crystal, system, functional, remark, quadrupole coupling C_Q of ⁶⁷Zn [MHz], field-gradient asymmetry η
amorphous-phase InGaZnO4, "Zn atom (with a share of the trapped electrons; neighbours O at 1.96, 2.03 and 2.05 Å; nearest metal In at 2.67 Å; 1.94 Å from the defect) at an O vacancy holding one H (charge -1; as H on metal; the missing O was bonded to 1 In, 1 Ga and 1 Zn; nearest metals In at 1.8 Å, Zn at 1.9 Å, Ga at 2.1 Å, In at 2.7 Å and In at 3.5 Å)", DFT-r2SCAN, "such values missed their lab check; a learned potential made the glass; it may ionize in a larger cell; metals trap two of the electrons, and in HSE06 such forms are almost never as stable as charge +1", 31.0, 0.18